At the LAK on r2SCAN geometries level, an O atom (bonded to 2 In and 2 Zn; 2.81 Å from the defect) at an O vacancy holding two H (charge +2; as one H on metal and a hydroxyl; the missing O was bonded to 2 In, 1 Ga and 1 Zn; nearest metals Ga at 2.0 Å, In at 2.2 Å, Zn at 2.5 Å, In at 2.5 Å and Zn at 3.2 Å) in amorphous InGaZnO4 (remark: such values missed their lab check; a learned potential made the glass; the sign means little, as η is near 1) shows a quadrupole coupling C_Q of ¹⁷O of -2.11 MHz.